When Zn at the Σ5 symmetric tilt grain boundary on the (310) plane with [001] tilt axis in fcc Rh (solute at its minimum-energy site, area per solute 0.91 nm²) is calculated with DFT (r2SCAN), the shortest Zn-Rh distance from the solute is 2.45 Å, the net atomic charge of the Zn solute (Bader) is 0.47 e and the Voronoi volume of the Zn solute is 14.1 Å3.